Relaxed structures from a DFT study of S at the Σ5 (210)[001] symmetric tilt grain boundary in bcc W

They can include metastable forms and reference structures, such as a clean host or a free molecule. Learned potentials proposed many of the starting structures, and made any amorphous part.

A periodic cell (1 S and 145 W atoms), relaxed in r2SCAN with the first 21 atoms held:
146
Lattice="12.676 0 0 0 7.0861 0 0 0 26.4684" pbc="T T T"
W 3.169 1.642 0
W 10.769 1.749 0.143
W 0.669 1.755 0.319
W 5.544 4.136 1.034
W 2.366 4.169 1.057
W 8.754 4.179 1.052
W 11.907 4.211 1.064
W 7.132 6.47 1.429
W 4.016 6.428 1.463
W 10.299 6.393 1.517
W 0.834 6.362 1.565
W 5.504 6.362 24.903
W 2.322 6.428 25.006
W 8.715 6.393 24.951
W 11.882 6.47 25.039
W 0.794 4.136 25.435
W 3.972 4.169 25.412
W 7.107 4.211 25.404
W 10.26 4.179 25.416
W 5.669 1.755 26.15
W 8.245 1.749 26.325
W 5.566 1.438 2.306
W 8.785 1.412 2.4
W 2.39 1.392 2.491
W 11.906 1.379 2.526
W 0.806 3.527 3.141
W 3.972 3.541 3.115
W 7.16 3.546 3.103
W 10.338 3.54 3.124
W 5.572 5.693 3.722
W 2.404 5.676 3.781
W 8.735 5.69 3.758
W 11.907 5.672 3.786
W 0.818 0.685 4.535
W 4 0.689 4.499
W 7.148 0.696 4.476
W 10.313 0.69 4.515
W 2.404 2.821 5.245
W 5.57 2.83 5.212
W 8.735 2.825 5.217
W 11.906 2.832 5.263
W 0.82 4.957 5.919
W 3.988 4.957 5.906
W 7.15 4.959 5.893
W 10.316 4.959 5.905
W 5.571 7.066 6.629
W 8.726 7.072 6.637
W 11.905 7.072 6.646
W 2.412 7.067 6.655
W 3.985 2.092 7.347
W 7.152 2.098 7.333
W 10.314 2.106 7.347
W 0.819 2.104 7.358
W 2.411 4.234 8.029
W 5.57 4.21 8.018
W 8.728 4.236 8.009
W 11.906 4.237 8.036
W 10.338 6.377 8.741
W 0.801 6.375 8.755
W 4.008 6.352 8.808
W 7.134 6.359 8.78
W 2.403 1.395 9.506
W 5.573 1.434 9.502
W 8.729 1.4 9.49
W 11.903 1.368 9.52
W 0.799 3.52 10.116
W 3.985 3.544 10.121
W 10.327 3.52 10.106
W 7.139 3.556 10.108
W 2.338 5.644 10.787
W 8.799 5.653 10.752
S 5.543 6.359 10.846
W 11.905 5.629 10.947
W 0.748 0.647 11.813
W 3.825 0.737 11.814
W 10.369 0.653 11.802
W 7.3 0.755 11.782
W 5.555 2.843 12.169
W 2.385 2.955 12.182
W 8.719 2.969 12.173
W 11.889 2.973 12.197
W 6.853 5.279 12.753
W 4.264 5.288 12.902
W 1.777 5.443 13.317
W 9.318 5.476 13.291
W 11.876 5.369 13.554
W 0.762 2.934 14.29
W 10.306 2.944 14.283
W 3.913 2.971 14.265
W 7.158 2.992 14.258
W 5.532 0.637 14.612
W 2.38 0.73 14.705
W 8.677 0.732 14.691
W 11.868 0.755 14.785
W 3.916 5.688 15.518
W 7.104 5.682 15.457
W 0.765 5.727 15.733
W 10.281 5.727 15.725
W 2.338 3.57 16.34
W 5.524 3.56 16.303
W 8.711 3.575 16.328
W 11.864 3.586 16.37
W 3.94 1.406 16.94
W 7.104 1.405 16.92
W 0.771 1.433 17.002
W 10.277 1.433 16.991
W 2.366 6.41 17.714
W 5.524 6.398 17.653
W 8.676 6.411 17.694
W 11.863 6.416 17.759
W 3.938 4.273 18.411
W 7.106 4.274 18.395
W 0.772 4.271 18.48
W 10.277 4.273 18.468
W 2.356 2.138 19.119
W 5.522 2.131 19.082
W 8.689 2.138 19.105
W 11.862 2.14 19.142
W 3.94 0.013 19.812
W 7.102 0.012 19.798
W 0.773 0.023 19.873
W 10.276 0.022 19.855
W 5.522 4.981 20.532
W 2.357 4.985 20.568
W 8.689 4.987 20.553
W 11.863 4.987 20.588
W 3.939 2.852 21.212
W 7.105 2.853 21.193
W 0.77 2.853 21.273
W 10.272 2.853 21.251
W 5.522 0.707 21.92
W 8.694 0.711 21.948
W 2.346 0.713 21.974
W 11.862 0.718 22.002
W 3.94 5.692 22.691
W 7.105 5.687 22.673
W 10.275 5.703 22.72
W 0.769 5.713 22.754
W 5.536 3.539 23.321
W 8.673 3.553 23.338
W 2.37 3.556 23.354
W 11.854 3.559 23.369
W 7.107 1.388 23.94
W 3.953 1.404 23.976
W 10.225 1.422 24.068
W 0.776 1.449 24.168

A periodic cell (1 S and 145 W atoms), relaxed in r2SCAN with the first 21 atoms held:
146
Lattice="12.676 0 0 0 7.0861 0 0 0 26.4684" pbc="T T T"
W 3.169 1.642 0
W 10.769 1.749 0.143
W 0.669 1.755 0.319
W 5.544 4.136 1.034
W 2.366 4.169 1.057
W 8.754 4.179 1.052
W 11.907 4.211 1.064
W 7.132 6.47 1.429
W 4.016 6.428 1.463
W 10.299 6.393 1.517
W 0.834 6.362 1.565
W 5.504 6.362 24.903
W 2.322 6.428 25.006
W 8.715 6.393 24.951
W 11.882 6.47 25.039
W 0.794 4.136 25.435
W 3.972 4.169 25.412
W 7.107 4.211 25.404
W 10.26 4.179 25.416
W 5.669 1.755 26.15
W 8.245 1.749 26.325
W 5.565 1.442 2.301
W 8.782 1.415 2.396
W 2.387 1.395 2.484
W 11.902 1.38 2.518
W 0.801 3.529 3.131
W 3.971 3.544 3.105
W 7.158 3.547 3.099
W 10.334 3.541 3.117
W 5.572 5.699 3.714
W 8.729 5.691 3.747
W 2.404 5.678 3.761
W 11.899 5.675 3.774
W 0.812 0.69 4.518
W 3.999 0.698 4.485
W 7.146 0.702 4.466
W 10.302 0.697 4.507
W 2.4 2.832 5.231
W 5.57 2.836 5.199
W 8.726 2.835 5.217
W 11.898 2.835 5.243
W 0.811 4.965 5.895
W 3.991 4.962 5.885
W 7.146 4.964 5.886
W 10.303 4.963 5.888
W 2.411 7.078 6.606
W 5.577 7.083 6.604
W 8.716 7.083 6.62
W 11.884 7.083 6.61
W 0.807 2.11 7.335
W 3.98 2.109 7.346
W 7.146 2.115 7.331
W 10.305 2.114 7.346
W 2.404 4.245 7.989
W 5.563 4.237 8.012
W 8.728 4.245 8.021
W 11.892 4.245 7.99
W 0.796 6.391 8.69
W 4.002 6.385 8.724
W 10.293 6.385 8.724
W 7.151 6.373 8.752
W 2.385 1.402 9.458
W 5.579 1.384 9.495
W 8.72 1.385 9.505
W 11.881 1.401 9.484
W 3.953 3.525 10.13
W 7.149 3.528 10.119
W 0.787 3.553 10.084
W 10.329 3.551 10.123
W 2.379 5.694 10.679
W 11.893 5.707 10.722
W 5.534 5.635 10.837
W 8.762 5.657 10.906
W 10.324 0.699 11.722
W 7.2 0.597 11.794
W 4.21 0.668 11.767
S 1.828 0.485 12.181
W 2.3 2.864 12.167
W 8.738 2.945 12.188
W 11.901 2.945 12.168
W 5.54 2.96 12.19
W 0.831 5.399 12.854
W 3.418 5.297 13.134
W 11.005 5.403 13.194
W 5.908 5.391 13.423
W 8.495 5.335 13.504
W 3.992 2.932 14.287
W 7.141 2.9 14.292
W 10.284 2.91 14.285
W 0.743 3.029 14.31
W 2.353 0.632 14.682
W 5.531 0.727 14.761
W 8.715 0.724 14.785
W 11.869 0.684 14.79
W 0.757 5.669 15.536
W 3.99 5.695 15.648
W 10.267 5.703 15.694
W 7.123 5.72 15.762
W 2.377 3.557 16.346
W 5.555 3.562 16.352
W 8.7 3.564 16.365
W 11.855 3.571 16.362
W 0.78 1.406 16.958
W 3.945 1.413 16.984
W 7.124 1.424 17.011
W 10.297 1.416 17.009
W 2.353 6.396 17.703
W 5.526 6.404 17.744
W 11.884 6.396 17.741
W 8.712 6.405 17.759
W 0.779 4.262 18.446
W 3.943 4.264 18.449
W 7.119 4.259 18.48
W 10.291 4.263 18.475
W 2.355 2.129 19.124
W 5.526 2.13 19.127
W 8.708 2.131 19.142
W 11.877 2.134 19.137
W 3.927 0.01 19.843
W 0.777 0.013 19.854
W 7.117 0.01 19.853
W 10.304 0.013 19.869
W 2.353 4.977 20.574
W 5.524 4.978 20.567
W 8.707 4.98 20.581
W 11.874 4.978 20.592
W 3.936 2.846 21.231
W 7.114 2.847 21.23
W 0.774 2.85 21.267
W 10.288 2.846 21.262
W 5.522 0.703 21.946
W 2.343 0.709 21.978
W 8.709 0.705 21.967
W 11.874 0.715 22.003
W 3.935 5.689 22.704
W 7.113 5.684 22.695
W 10.289 5.701 22.73
W 0.771 5.71 22.753
W 5.536 3.537 23.336
W 8.681 3.549 23.35
W 2.368 3.552 23.359
W 11.86 3.555 23.372
W 3.95 1.402 23.984
W 7.112 1.386 23.952
W 10.233 1.419 24.076
W 0.777 1.447 24.172

A slab (1 S and 145 W atoms), relaxed in r2SCAN with the first 21 atoms held:
146
Lattice="12.676 0 0 0 7.0861 0 0 0 38.6" pbc="T T F"
W 5.509 6.376 17.733
W 2.324 6.441 17.822
W 8.72 6.402 17.778
W 11.882 6.481 17.849
W 0.792 4.147 18.247
W 3.969 4.187 18.225
W 7.107 4.219 18.223
W 10.26 4.182 18.231
W 5.672 1.766 18.973
W 8.247 1.747 19.135
W 3.168 1.678 19.284
W 10.762 1.746 19.426
W 0.662 1.762 19.589
W 5.533 4.149 20.318
W 2.357 4.187 20.337
W 8.745 4.184 20.334
W 11.898 4.22 20.34
W 4.002 6.439 20.74
W 7.122 6.482 20.714
W 0.82 6.38 20.831
W 10.286 6.406 20.784
W 11.866 4.864 6.523
S 5.523 4.728 6.753
W 0.743 2.86 7.132
W 10.309 2.862 7.13
W 3.918 2.807 7.177
W 7.128 2.807 7.175
W 5.525 0.818 7.725
W 11.863 0.798 7.727
W 2.353 0.754 7.769
W 8.697 0.755 7.762
W 0.756 5.666 8.382
W 3.899 5.731 8.402
W 7.15 5.731 8.399
W 10.295 5.667 8.379
W 2.352 3.572 9.129
W 5.524 3.554 9.14
W 8.698 3.571 9.123
W 11.864 3.549 9.168
W 0.774 1.415 9.842
W 3.934 1.414 9.837
W 7.112 1.415 9.831
W 10.277 1.415 9.837
W 5.523 6.384 10.497
W 8.696 6.381 10.543
W 11.864 6.379 10.526
W 2.352 6.38 10.552
W 3.936 4.267 11.25
W 7.11 4.266 11.242
W 0.773 4.267 11.27
W 10.279 4.268 11.263
W 5.522 2.134 11.942
W 2.35 2.141 11.961
W 8.7 2.141 11.953
W 11.864 2.132 11.974
W 7.113 0.01 12.643
W 0.768 0.016 12.69
W 3.93 0.011 12.654
W 10.286 0.015 12.675
W 2.349 4.984 13.399
W 5.522 4.989 13.365
W 8.698 4.986 13.388
W 11.864 4.988 13.396
W 3.937 2.856 14.047
W 7.11 2.858 14.031
W 0.768 2.86 14.089
W 10.279 2.859 14.07
W 2.343 0.715 14.797
W 5.522 0.711 14.759
W 8.703 0.712 14.774
W 11.865 0.717 14.818
W 3.938 5.699 15.515
W 7.109 5.694 15.502
W 10.28 5.707 15.54
W 0.768 5.717 15.571
W 5.536 3.549 16.149
W 2.37 3.559 16.177
W 8.675 3.557 16.164
W 11.856 3.563 16.181
W 3.955 1.411 16.801
W 7.111 1.398 16.759
W 10.231 1.429 16.883
W 0.779 1.456 16.979
W 5.547 1.457 21.583
W 8.775 1.431 21.678
W 2.373 1.414 21.764
W 11.896 1.402 21.804
W 0.793 3.55 22.413
W 3.957 3.563 22.39
W 7.148 3.56 22.375
W 10.329 3.562 22.403
W 2.391 5.702 23.046
W 5.56 5.718 22.993
W 8.724 5.709 23.025
W 11.895 5.697 23.059
W 7.14 0.72 23.747
W 0.807 0.716 23.808
W 3.986 0.716 23.764
W 10.302 0.714 23.786
W 2.392 2.86 24.519
W 5.559 2.859 24.475
W 8.725 2.859 24.493
W 11.895 2.863 24.534
W 0.806 4.989 25.187
W 3.978 4.988 25.173
W 7.14 4.981 25.154
W 10.308 4.99 25.183
W 2.397 0.017 25.908
W 5.563 0.019 25.876
W 8.717 0.018 25.89
W 11.894 0.017 25.918
W 0.806 2.146 26.627
W 3.979 2.136 26.604
W 7.141 2.141 26.594
W 10.305 2.136 26.611
W 2.388 4.272 27.312
W 5.557 4.27 27.294
W 8.725 4.271 27.3
W 11.9 4.271 27.319
W 0.806 6.385 28.035
W 3.966 6.384 28.03
W 7.14 6.382 27.98
W 10.319 6.385 28.038
W 2.385 1.431 28.742
W 5.556 1.408 28.736
W 8.726 1.408 28.74
W 11.903 1.432 28.747
W 7.142 3.542 29.397
W 3.974 3.552 29.415
W 10.311 3.551 29.419
W 0.805 3.595 29.458
W 2.375 5.715 30.173
W 5.562 5.682 30.165
W 8.722 5.683 30.168
W 11.91 5.715 30.176
W 7.143 0.742 30.816
W 0.804 0.821 30.814
W 3.945 0.768 30.845
W 10.34 0.768 30.852
W 2.449 2.905 31.448
W 5.579 2.871 31.482
W 8.705 2.872 31.485
W 11.838 2.906 31.45
W 7.14 4.799 32.106
W 4.056 4.94 32.058
W 10.23 4.94 32.06

A slab (1 S and 146 W atoms), relaxed in r2SCAN with the first 21 atoms held:
147
Lattice="12.676 0 0 0 7.0861 0 0 0 38.6" pbc="T T F"
W 5.509 6.376 17.733
W 2.324 6.441 17.822
W 8.72 6.402 17.778
W 11.882 6.481 17.849
W 0.792 4.147 18.247
W 3.969 4.187 18.225
W 7.107 4.219 18.223
W 10.26 4.182 18.231
W 5.672 1.766 18.973
W 8.247 1.747 19.135
W 3.168 1.678 19.284
W 10.762 1.746 19.426
W 0.662 1.762 19.589
W 5.533 4.149 20.318
W 2.357 4.187 20.337
W 8.745 4.184 20.334
W 11.898 4.22 20.34
W 4.002 6.439 20.74
W 7.122 6.482 20.714
W 0.82 6.38 20.831
W 10.286 6.406 20.784
W 2.315 4.892 6.498
W 11.898 4.893 6.499
W 0.769 2.869 7.104
W 3.87 2.887 7.124
W 10.345 2.886 7.126
W 7.111 2.756 7.166
W 2.369 0.752 7.742
W 5.526 0.809 7.741
W 8.691 0.807 7.744
W 11.845 0.753 7.747
W 0.769 5.678 8.386
W 3.94 5.687 8.373
W 10.276 5.686 8.377
W 7.108 5.757 8.456
W 5.527 3.58 9.097
W 8.69 3.579 9.101
W 2.354 3.548 9.159
W 11.861 3.55 9.162
W 0.769 1.403 9.837
W 3.948 1.425 9.826
W 7.109 1.435 9.847
W 10.268 1.425 9.831
W 5.532 6.387 10.514
W 8.686 6.387 10.518
W 2.364 6.382 10.55
W 11.849 6.383 10.556
W 3.946 4.27 11.245
W 0.768 4.275 11.271
W 7.109 4.264 11.251
W 10.27 4.27 11.254
W 5.522 2.142 11.943
W 8.697 2.142 11.949
W 2.348 2.139 11.965
W 11.865 2.14 11.97
W 7.112 0.013 12.647
W 0.766 0.02 12.689
W 3.929 0.016 12.656
W 10.286 0.018 12.669
W 2.349 4.986 13.395
W 5.522 4.99 13.37
W 8.697 4.991 13.38
W 11.864 4.986 13.402
W 3.936 2.86 14.046
W 7.109 2.861 14.032
W 0.768 2.86 14.088
W 10.279 2.861 14.067
W 2.342 0.715 14.797
W 5.521 0.714 14.758
W 8.703 0.716 14.775
W 11.864 0.72 14.816
W 3.937 5.7 15.517
W 7.11 5.697 15.503
W 10.28 5.71 15.537
W 0.767 5.719 15.569
W 5.537 3.551 16.15
W 2.37 3.561 16.175
W 8.675 3.562 16.162
W 11.854 3.562 16.184
W 3.955 1.412 16.802
W 7.11 1.4 16.758
W 10.23 1.432 16.882
W 0.779 1.457 16.978
W 5.546 1.457 21.583
W 8.775 1.431 21.677
W 2.373 1.414 21.765
W 11.897 1.402 21.804
W 0.793 3.55 22.414
W 3.956 3.566 22.391
W 7.147 3.561 22.375
W 10.33 3.562 22.402
W 2.39 5.702 23.049
W 5.559 5.72 22.992
W 8.723 5.71 23.024
W 11.895 5.697 23.06
W 7.137 0.722 23.747
W 0.806 0.716 23.809
W 3.983 0.718 23.766
W 10.302 0.714 23.785
W 2.389 2.862 24.521
W 5.556 2.862 24.474
W 8.724 2.861 24.488
W 11.895 2.863 24.535
W 0.805 4.989 25.191
W 3.974 4.99 25.177
W 7.137 4.984 25.152
W 10.307 4.99 25.181
W 2.396 0.019 25.914
W 5.561 0.022 25.87
W 8.716 0.021 25.886
W 11.894 0.018 25.916
W 0.807 2.146 26.632
W 3.976 2.14 26.609
W 7.138 2.146 26.59
W 10.305 2.139 26.608
W 2.386 4.276 27.323
W 5.553 4.277 27.292
W 8.723 4.274 27.296
W 11.899 4.273 27.322
W 0.797 6.396 28.042
W 3.966 6.392 28.042
W 7.138 6.384 27.978
W 10.317 6.384 28.034
W 5.567 1.418 28.717
W 8.724 1.415 28.738
W 11.889 1.434 28.739
W 2.384 1.428 28.752
W 3.981 3.547 29.425
W 7.142 3.549 29.395
W 10.306 3.552 29.417
W 0.801 3.584 29.469
W 2.355 5.689 30.151
W 5.568 5.688 30.163
W 8.722 5.687 30.169
W 11.889 5.713 30.173
W 7.145 0.758 30.794
W 10.335 0.774 30.839
W 0.778 0.79 30.875
W 3.984 0.786 30.872
W 11.827 2.903 31.446
W 2.475 2.935 31.463
W 5.601 2.87 31.488
W 8.704 2.885 31.488
W 7.131 4.81 32.108
W 3.995 4.977 32.066
W 10.23 4.952 32.061
S 2.396 6.801 32.454

A slab (1 S and 145 W atoms), relaxed in r2SCAN with the first 21 atoms held:
146
Lattice="12.676 0 0 0 7.0861 0 0 0 38.6" pbc="T T F"
W 5.509 6.376 17.733
W 2.324 6.441 17.822
W 8.72 6.402 17.778
W 11.882 6.481 17.849
W 0.792 4.147 18.247
W 3.969 4.187 18.225
W 7.107 4.219 18.223
W 10.26 4.182 18.231
W 5.672 1.766 18.973
W 8.247 1.747 19.135
W 3.168 1.678 19.284
W 10.762 1.746 19.426
W 0.662 1.762 19.589
W 5.533 4.149 20.318
W 2.357 4.187 20.337
W 8.745 4.184 20.334
W 11.898 4.22 20.34
W 4.002 6.439 20.74
W 7.122 6.482 20.714
W 0.82 6.38 20.831
W 10.286 6.406 20.784
S 0.778 6.869 6.116
W 2.313 4.915 6.527
W 0.825 2.911 7.107
W 3.953 2.859 7.111
W 7.094 2.744 7.17
W 10.278 2.761 7.18
W 2.392 0.812 7.697
W 11.831 0.76 7.721
W 5.531 0.777 7.776
W 8.692 0.795 7.765
W 0.744 5.652 8.398
W 3.944 5.678 8.387
W 7.101 5.743 8.444
W 10.26 5.738 8.461
W 2.362 3.547 9.147
W 5.531 3.577 9.104
W 8.688 3.57 9.095
W 11.851 3.571 9.104
W 0.762 1.421 9.828
W 3.956 1.431 9.848
W 7.114 1.43 9.855
W 10.261 1.437 9.872
W 2.352 6.391 10.506
W 5.533 6.383 10.538
W 8.697 6.385 10.517
W 11.847 6.396 10.54
W 0.762 4.274 11.25
W 3.938 4.274 11.252
W 7.115 4.263 11.25
W 10.278 4.263 11.261
W 2.348 2.138 11.962
W 5.52 2.145 11.954
W 8.698 2.138 11.96
W 11.867 2.148 11.959
W 0.765 0.021 12.677
W 3.93 0.015 12.661
W 7.111 0.011 12.653
W 10.29 0.015 12.674
W 2.347 4.991 13.382
W 5.52 4.988 13.378
W 8.698 4.991 13.378
W 11.866 4.987 13.399
W 3.933 2.861 14.048
W 7.107 2.862 14.037
W 0.769 2.863 14.082
W 10.282 2.859 14.07
W 2.341 0.716 14.794
W 5.518 0.712 14.758
W 8.703 0.715 14.78
W 11.866 0.722 14.813
W 3.935 5.7 15.518
W 7.11 5.697 15.506
W 10.282 5.71 15.536
W 0.768 5.72 15.566
W 5.536 3.548 16.151
W 2.369 3.564 16.17
W 8.677 3.563 16.163
W 11.856 3.563 16.185
W 3.954 1.412 16.802
W 7.11 1.4 16.761
W 10.232 1.432 16.882
W 0.781 1.458 16.976
W 5.547 1.457 21.583
W 8.776 1.432 21.679
W 2.373 1.414 21.764
W 11.896 1.403 21.804
W 0.793 3.551 22.413
W 3.957 3.564 22.39
W 7.148 3.56 22.375
W 10.329 3.563 22.403
W 2.391 5.702 23.046
W 5.56 5.719 22.993
W 8.724 5.71 23.025
W 11.895 5.698 23.059
W 7.14 0.721 23.747
W 0.807 0.716 23.808
W 3.986 0.717 23.764
W 10.302 0.715 23.786
W 2.392 2.861 24.519
W 5.56 2.86 24.475
W 8.726 2.86 24.493
W 11.895 2.864 24.534
W 0.806 4.99 25.187
W 3.978 4.988 25.173
W 7.14 4.982 25.154
W 10.308 4.99 25.183
W 2.397 0.018 25.909
W 5.563 0.02 25.876
W 8.717 0.019 25.89
W 11.894 0.018 25.918
W 0.807 2.147 26.627
W 3.98 2.137 26.604
W 7.141 2.142 26.594
W 10.305 2.137 26.611
W 2.388 4.273 27.312
W 5.557 4.271 27.294
W 8.725 4.272 27.3
W 11.9 4.272 27.319
W 0.806 6.386 28.035
W 3.966 6.385 28.03
W 7.14 6.383 27.98
W 10.32 6.386 28.038
W 2.385 1.432 28.742
W 5.556 1.409 28.736
W 8.727 1.409 28.74
W 11.903 1.433 28.747
W 7.142 3.542 29.397
W 3.974 3.552 29.415
W 10.311 3.552 29.419
W 0.805 3.596 29.458
W 2.375 5.716 30.173
W 5.562 5.683 30.165
W 8.722 5.684 30.168
W 11.91 5.716 30.176
W 7.143 0.743 30.816
W 0.804 0.822 30.814
W 3.945 0.769 30.845
W 10.34 0.768 30.852
W 2.449 2.906 31.448
W 5.579 2.872 31.482
W 8.706 2.873 31.485
W 11.839 2.906 31.45
W 7.14 4.8 32.106
W 4.056 4.94 32.058
W 10.231 4.941 32.06

A slab (1 S and 145 W atoms), relaxed in r2SCAN with the first 21 atoms held:
146
Lattice="12.676 0 0 0 7.0861 0 0 0 38.6" pbc="T T F"
W 5.509 6.376 17.733
W 2.324 6.441 17.822
W 8.72 6.402 17.778
W 11.882 6.481 17.849
W 0.792 4.147 18.247
W 3.969 4.187 18.225
W 7.107 4.219 18.223
W 10.26 4.182 18.231
W 5.672 1.766 18.973
W 8.247 1.747 19.135
W 3.168 1.678 19.284
W 10.762 1.746 19.426
W 0.662 1.762 19.589
W 5.533 4.149 20.318
W 2.357 4.187 20.337
W 8.745 4.184 20.334
W 11.898 4.22 20.34
W 4.002 6.439 20.74
W 7.122 6.482 20.714
W 0.82 6.38 20.831
W 10.286 6.406 20.784
S 10.272 6.796 6.115
W 2.306 4.887 6.487
W 11.861 4.957 6.497
W 0.792 2.859 7.098
W 3.867 2.888 7.12
W 10.374 2.921 7.105
W 7.084 2.758 7.166
W 8.67 0.788 7.688
W 11.877 0.762 7.711
W 2.373 0.765 7.759
W 5.524 0.797 7.755
W 0.784 5.68 8.391
W 3.94 5.681 8.375
W 10.251 5.664 8.411
W 7.085 5.749 8.461
W 11.867 3.542 9.148
W 5.519 3.576 9.099
W 8.683 3.568 9.088
W 2.355 3.549 9.161
W 3.945 1.425 9.831
W 10.268 1.423 9.819
W 0.778 1.408 9.852
W 7.095 1.436 9.857
W 5.53 6.383 10.521
W 8.678 6.396 10.512
W 11.852 6.387 10.54
W 2.363 6.381 10.554
W 7.11 4.262 11.25
W 10.269 4.27 11.243
W 0.765 4.278 11.273
W 3.945 4.268 11.251
W 5.521 2.14 11.948
W 8.698 2.141 11.943
W 2.345 2.139 11.971
W 11.862 2.141 11.963
W 0.763 0.019 12.694
W 3.928 0.015 12.659
W 7.113 0.011 12.65
W 10.285 0.017 12.662
W 2.346 4.985 13.397
W 5.521 4.987 13.373
W 8.696 4.988 13.376
W 11.861 4.986 13.396
W 7.109 2.859 14.031
W 0.765 2.86 14.088
W 3.934 2.859 14.05
W 10.278 2.859 14.064
W 2.34 0.714 14.798
W 5.521 0.712 14.76
W 8.703 0.714 14.774
W 11.862 0.72 14.814
W 3.937 5.699 15.518
W 7.11 5.695 15.503
W 10.28 5.709 15.534
W 0.765 5.717 15.571
W 5.537 3.549 16.151
W 2.368 3.56 16.175
W 8.676 3.561 16.161
W 11.853 3.563 16.183
W 3.954 1.411 16.802
W 7.111 1.4 16.758
W 10.23 1.431 16.883
W 0.778 1.456 16.979
W 5.548 1.456 21.584
W 8.774 1.433 21.68
W 2.374 1.413 21.763
W 11.895 1.403 21.805
W 0.792 3.552 22.414
W 3.957 3.561 22.388
W 7.149 3.563 22.379
W 10.329 3.564 22.402
W 2.391 5.7 23.047
W 5.561 5.719 22.995
W 8.724 5.71 23.026
W 11.894 5.698 23.06
W 7.14 0.721 23.747
W 0.807 0.714 23.805
W 3.986 0.715 23.766
W 10.301 0.716 23.788
W 2.392 2.86 24.518
W 5.56 2.86 24.475
W 8.725 2.861 24.496
W 11.895 2.861 24.532
W 0.806 4.99 25.193
W 3.979 4.985 25.169
W 7.14 4.986 25.161
W 10.307 4.991 25.183
W 2.399 0.016 25.908
W 5.563 0.02 25.875
W 8.718 0.018 25.894
W 11.892 0.013 25.916
W 0.806 2.142 26.62
W 3.981 2.138 26.598
W 7.139 2.14 26.593
W 10.307 2.142 26.614
W 2.382 4.269 27.318
W 5.56 4.275 27.292
W 8.734 4.27 27.309
W 11.895 4.264 27.313
W 0.796 6.387 28.049
W 3.964 6.382 28.013
W 7.155 6.382 28.007
W 10.318 6.386 28.046
W 2.381 1.425 28.738
W 5.559 1.402 28.727
W 8.736 1.425 28.732
W 11.895 1.435 28.717
W 3.974 3.548 29.405
W 7.143 3.549 29.402
W 0.801 3.58 29.466
W 10.315 3.579 29.462
W 11.896 5.756 30.107
W 2.388 5.686 30.191
W 5.559 5.678 30.178
W 8.728 5.686 30.186
W 0.802 0.808 30.822
W 3.959 0.751 30.821
W 7.159 0.752 30.816
W 10.313 0.807 30.819
W 11.893 2.756 31.397
W 2.458 2.886 31.44
W 8.66 2.886 31.437
W 5.56 2.868 31.459
W 4.013 4.891 32.066
W 7.107 4.892 32.064
